Calculated properties

Hf3TaIn2B6 (space group No. 156); r2SCAN; magnetic moment: 0.00 μB/atom
YHfRe3Os (10-12) (space group No. 186); r2SCAN; surface energy: 2.67 J/m2
YCu2Al3 (11-21) (space group No. 191); r2SCAN; surface energy: 1.44 J/m2
Mg2CdBe2Te5 (space group No. 4), phosphorus substitutional on tellurium; r2SCAN+rVV10, against HSE06's band edges; P's acceptor level above the valence-band top: 0.49 eV; defect's deepest level, from the nearer band edge: 0.49 eV
CsSc3O2N2 (space group P21/m); r2SCAN+rVV10; calculated band gap: 0.62 eV
Li2Ge(OH)6 (0001) (space group No. 147); r2SCAN+rVV10; surface energy: 0.34 J/m2
Y3Zr2Sn2Ge (space group Cmcm); r2SCAN; bulk modulus: 86 GPa
PrRu2Si2 (001) (space group No. 139); r2SCAN; surface energy: 1.47 J/m2
CsSrMnCrN4 (space group No. 57); r2SCAN (remark: the magnetic order is undecided); largest atomic moment: 1.10 μB; magnetisation: 0.00 T; size of the spin polarisation at Fermi level: 0.00 %
Ac2Al9 (space group No. 139); r2SCAN; spin polarisation of the current, negative for the minority spin: 0.00 %; lowest plasma frequency of any direction: 1.94 eV; highest plasma frequency of any direction: 4.59 eV; resistivity times mean free path: 20.4 10⁻¹⁶ Ω m²; resistivity times mean free path, along the best axis: 15.2 10⁻¹⁶ Ω m²; resistivity times mean free path, along the worst axis: 64.4 10⁻¹⁶ Ω m²
FeTi3TaO10 (space group No. 43); r2SCAN+U; volume: 11.8 Å³/atom
NiSn(BO3)2 (space group No. 148); r2SCAN; formation energy: -2.11 eV/atom
ordered Hf0.5ZrTi0.5Si3Se (space group No. 38); r2SCAN; bulk modulus: 97 GPa
ScGeCl (space group P4/nmm); r2SCAN+rVV10; density: 4.55 g/cm³; energy above competing phases: 110 meV/atom; cohesive energy: 4.61 eV/atom; states at Fermi level: 0.20 per eV per atom
EuW18S35 (space group No. 156); r2SCAN+rVV10; formation energy: -0.90 eV/atom
YIn2B3O9 (space group No. 15); HSE06; formation energy: -2.44 eV/atom
Ru3BeO (space group No. 156), non-spin-polarized; r2SCAN; formation energy: -1.13 eV/atom
VMn (space group Pm-3m), (211) surface; r2SCAN; work function: 3.92 eV
KMn8O16 (space group No. 85); PBEsol; density: 4.62 g/cm³; energy above competing phases: -6 meV/atom; states at Fermi level: 0.29 per eV per atom [experiment: KMn8O16 (cryptomelane, C2/m): density 4.3 g/cm³]
Na2ZnSiSe4 (space group No. 121); HSE06; calculated least direct gap: 2.98 eV
Ni3AuN (space group No. 221); r2SCAN; bulk modulus: 223 GPa
Pb2LaCl2F5 (space group No. 12); r2SCAN+rVV10; density: 7.01 g/cm³; cohesive energy: 4.77 eV/atom
Pd19Tl5 (space group No. 25); RPBE (remark: −1.16 eV on another face); adsorption energy of H less that of OH by RPBE: -0.90 eV
MgZn2Be3Te6 (space group I-42d); r2SCAN+rVV10, without spin-orbit coupling, at 300 K; density-of-states mass of the electrons: 0.97 mₑ; density-of-states mass of the holes: 1.48 mₑ
Y2CrO6 (space group No. 15); r2SCAN; magnetic moment: 0.00 μB/atom
Cs2CaH2F2 (space group No. 139); r2SCAN+rVV10; formation energy: -2.03 eV/atom
Mn3Ni2Si (space group Fd-3m); r2SCAN; shear modulus: 90 GPa; Young's modulus: 221 GPa
KCr20S32 (space group No. 12); r2SCAN; volume: 20.6 Å³/atom
Pb15PdS32 (112) (space group No. 79); r2SCAN; surface energy: 0.28 J/m2
HfNbO4 (space group No. 2); SCAN; density: 8.26 g/cm³
RbHfTi2N4 (001) (space group No. 11); r2SCAN; surface energy: 0.23 J/m2
CsRb2Br2Cl (space group No. 139); r2SCAN+rVV10; elongation of the equilibrium shape: 1; flatness of the equilibrium shape: 1.04; share of the equilibrium shape on its main form of face: 66 %; mean surface energy of the equilibrium shape: 0.16 J/m²; formation energy of a 5 nm particle: -2.023 eV per atom; share of the equilibrium shape on {001}: 34 %